## (V_N + F) complex near the h-BN/monolayer-WSe2 interface, 1.9 Å into the h-BN from interface 1
HISS results
remark: one site in one model; a metastable level in HSE06; includes a wider rearrangement of the stack; the same calculation in HSE06 missed its lab check
transition level above valence band of monolayer WSe2 (+2/+1): 0.53 eV